DFT results

Ga2AlBP3Sb (space group P3m1) was studied in PET-MAD-S 1.6 (machine-learned potential), where its cell volume per atom equals 19.9 Å^3/atom.

CaZrN2 (space group P4/nmm) was studied in AM05 (remark: doubtful: it includes the strain energy of another functional's geometry), where its heat of formation equals -1.57 eV per atom.

GaAl4P2As3 (space group R3m) (+3.6% shear deformation between [11-20] and [0001]) was studied in PBEsol, where its CBM effective mass equals 0.34 m0.

Within r2SCAN, FrCu3S2 (space group P-3m1) is found to have a single-crystal elastic constant C13 of 19.41 GPa, a single-crystal elastic constant C33 of 22.55 GPa, a single-crystal elastic constant C44 of 15.01 GPa, a Hill-averaged Poisson ratio of 0.339, a speed of sound (longitudinal, polycrystalline) of 2.694 km s⁻¹ and a transverse sound velocity vt of the polycrystalline aggregate of 1.329 km s⁻¹.

La4InGa3O12 (space group P-1) was studied in HSE06, where its calculated minimum direct energy gap equals 5.110 eV, its G_Hill equals 78.41 GPa, its Young's modulus (Voigt–Reuss–Hill average) equals 204.0 GPa, its Hill-averaged Poisson ratio equals 0.301, its speed of sound (longitudinal, polycrystalline) equals 6.190 km s⁻¹ and its transverse sound velocity vt of the polycrystalline aggregate equals 3.305 km s⁻¹.

Within PET-OMAD-S (machine-learned potential), Sr2CaMgCu4Sb4 (space group C2/m) ((001)-plane biaxial strain: +1%, cell clamped out of plane) is found to have a strain energy Es of 1.860 meV per atom and an average in-plane normal stress (+ tensile, − compressive) of 1.257 GPa.

VGaO2 (space group R-3m) was studied in HSE06, where its calculated band gap Eg equals 0.00 eV.

Within PBEsol, Sr2AsBr (space group R-3m) is found to have a calculated band gap Eg of 1.29 eV.

Within PBEsol, Ta3NbW2Ru2 (space group Pmm2) is found to have an electronic DOS in a window of about ±0.2 eV centered on the Fermi energy of 0.463 states/eV per atom.

LaTaO4 (space group Cmc21) was studied in PBEsol, where its CBM effective mass equals 1.47 m0.

Within PBEsol, TaRuNi4 (space group F-43m) is found to have an electronic DOS in a window of about ±0.2 eV centered on the Fermi energy of 1.105 states/eV per atom, a spin polarization P close to the Fermi level of 0.08 %, a G_Hill of 129.4 GPa, a Young's modulus (Voigt–Reuss–Hill average) of 334.3 GPa, a single-crystal elastic constant C11 of 431.4 GPa and a single-crystal elastic constant C12 of 185.6 GPa.

TeAsI (space group C2/m) was studied in vdW-DF3-opt1, where its bulk modulus equals 24 GPa.

Within LDA, r-TiAl2 (ε_biax = +3% in the (001) plane) is found to have an electronic DOS in a window of about ±0.4 eV centered on the Fermi energy of 0.485 states/eV per atom.

Ag4Pt4Bi (space group I4/mmm) was studied in WC (remark: doubtful: it includes the strain energy of another functional's geometry), where its heat of formation equals 0.06 eV per atom.

Within r2SCAN, CdZnO2 (space group I41/amd) is found to have a heat of formation of -1.36 eV per atom.

YNi2Ge2 (space group P4/nmm) (with the lattice vectors of YPt2Ge2) was studied in r²SCAN+rVV10, where its calculated band gap Eg equals 0.00 eV.

NaTaF6 (space group P42/mcm) was studied in PBEsol, where its harmonic average of the effective mass of holes over crystal directions equals 4.847 m0.

Sr4Ca2SnGeTe8 (space group C2/m) was studied in r2SCAN, where its lattice parameter along the a axis equals 15.97 Å, its unit-cell edge length b equals 9.202 Å, its c lattice constant equals 9.229 Å, its density ρ equals 4.928 g/cc, its avg. NN distance rNN equals 3.205 Å and its conventional unit-cell parameter β equals 125.3 degrees.

Ba2InBi5 (space group I4mm) (uniaxial [110] strain of -2.4%) was studied in PBEsol, where its electronic DOS in a window of about ±0.2 eV centered on the Fermi energy equals 0.584 states/eV per atom, its strain energy Es equals 1.843 meV per atom and its longitudinal stress in uniaxial tension (+) or compression (−) equals -0.747 GPa.

Al3GaN4 (space group Pm-3m) was studied in PBEsol, where its cell volume per atom equals 8.6 Å^3/atom.

Within PBEsol+DMFT, Fe2PtCo2NiGa2 (space group P-4m2) is found to have a largest lasting magnetic moment of any d shell in the paramagnetic regime of 2.443 μB and a maximum short-time (τ = 0) d-shell moment of 2.682 μB.

Within LDA, TaTi3Se6Te2 (space group P-6m2) is found to have an electronic DOS in a window of about ±0.4 eV centered on the Fermi energy of 0.692 states/eV per atom.

Within PBEsol, Ta3Pd2PtIn3 (space group P-62m) is found to have a frequency of the lowest Γ-point optical mode (negative values denote imaginary frequencies) of 55.58 cm⁻¹.

Within SevenNet-l3i5 (machine-learned potential), Pb2AlNbO6 (space group Fm-3m) is found to have a cell volume per atom of 12.5 Å^3/atom.